Simulation summary

With DFT (r2SCAN), we obtain for orthorhombic Cu$_{2}$MnSn [Cmcm, #63] ((100) in-plane biaxial strain of -2.25%) a N(E) within ~0.2 eV of E$_{F}$ of 0.396 states/eV per atom, a DOS spin polarization near E$_{F}$ of -31.98 %, a highest spin moment of any atom of 3.861 μ_B, a ΔE vs. the undeformed cell of 8.897 meV atom⁻¹ and an average in-plane stress (tensile positive) of -4.038 GPa. Experiment gives unstrained Cu2MnSn (Heusler, Fm-3m) an ordered moment of 4.1 μB (for Mn).

With DFT-PBEsol, we obtain for brookite (TiO$_{2}$) a lowest zone-center optical phonon frequency (negative if imaginary) of 122.7 1/cm, an orientationally averaged electronic relative permittivity ε$_{r}$,∞ of 7.154 and a static refractive index n(0) averaged over directions of 2.675. Experimentally, TiO2 (Pbca) has a refractive index of 2.583 (brookite, single crystal, lower of two listed indices). Experimentally, TiO2 (rutile, P42/mnm) has an electronic permittivity of 7.33 (low temperature).

With DFT (r2SCAN), we obtain for monoclinic InGa$_{2}$AlO$_{6}$ [Cm, #8] (uniaxial [010] strain of +2%) a m$_{e}$* of 0.28 m_0.

With DFT-PBEsol, we obtain for tetragonal IrCoSi$_{4}$ [P4/mmm, #123] an E$_{f}$ of -0.55 eV/atom.

With DFT-PBEsol, we obtain for cubic Al$_{2}$Mo [Fm$\bar{3}$m, #225] (in the unit cell of Al$_{2}$Cu) an average distance from each atom to its closest neighbor of 2.485 Å and an average distance from the Mo site to its 8 nearest neighbors of 2.485 Å.

Calculations on orthorhombic Na$_{3}$SbAs$_{2}$I$_{2}$ [Fmm2, #42] with DFT-PBEsol yield a volume of 29.6 Å^3/atom.

With PW91, we obtain for rhombohedral NiCdTi$_{2}$O$_{6}$ [R3, #146] (in the unit cell of NiZnTi$_{2}$O$_{6}$) a highest spin moment of any atom of 1.497 μ_B.

With DFT-PBEsol, we obtain for monoclinic Mg$_{2}$GeSiN$_{4}$ [Pc, #7] a mass density of 3.806 g/cm3, an average distance from each atom to its closest neighbor of 1.843 Å, an a of 5.086 Å, a unit cell dimension b of 5.387 Å, a lattice parameter c of 8.275 Å and an angle β between the conventional lattice vectors a and c of 127.8 degrees.

Calculations on cubic K$_{2}$MgSiO$_{4}$ [F$\bar{4}$3m, #216] with MACE-MPA-0 (machine-learned potential) yield an E$_{f}$ of -2.50 eV/atom.

With DFT (r2SCAN), we obtain for hexagonal Pd$_{2}$Si [P6$_{3}$/mmc, #194] (at a pressure of 4.5 GPa) an a of 4.147 Å, a lattice parameter c of 5.565 Å, a mass density of 9.651 g/cm3, an average distance from each atom to its closest neighbor of 2.519 Å, a d$_{min}$(Pd–first shell) of 2.395 Å and a distance from Pd to its farthest first-shell neighbor of 2.783 Å. When Pd2Si (P-62m) at ambient pressure is measured, the density is 9.59 g/cm³.

Calculations on W2TiReS8 [P3m1] with SevenNet-l3i5 (machine-learned potential) (remark: doubtful: it includes the strain energy of another functional's geometry) yield an E$_{f}$ of -0.75 eV/atom.

With DFT-PBEsol, we obtain for LiAgCSe3 [Cc] a mass density of 4.894 g/cm3, an average distance from each atom to its closest neighbor of 2.098 Å, an a of 10.82 Å, a unit cell dimension b of 6.330 Å, a lattice parameter c of 7.866 Å and an angle β between the conventional lattice vectors a and c of 113.6 degrees.

Calculations on orthorhombic TiNb$_{7}$N$_{8}$ [Cmmm, #65] with DFT-PBEsol yield an E$_{f}$ of -1.31 eV/atom.

With DFT-PBE, we obtain for cubic PbTiO3 [Pm-3m] (at 3 GPa) an a of 3.947 Å, a mass density of 8.187 g/cm3, an average distance from each atom to its closest neighbor of 2.137 Å, a d$_{min}$(Ti–first shell) of 1.973 Å, a distance from Ti to its farthest first-shell neighbor of 1.973 Å and a relative volume variation of -1.666 %. Measurements on PbTiO3 (P4mm) at ambient pressure find a density of 7.94 g/cm³. Measurements on PbTiO3 (cubic perovskite, Pm-3m) at ambient pressure find a = 3.96 Å.

Calculations on a 2D form of Mo$_{2}$SeS$_{3}$ with DFT-PBE (remark: doubtful) yield an ionization potential (IP) of 5.55 eV.

With GW (G₀W₀@PBE), we obtain for rhombohedral ScGa$_{2}$AlO$_{6}$ [R3, #146] ((0001) in-plane biaxial strain of +3%) a calculated smallest direct gap of 4.728 eV.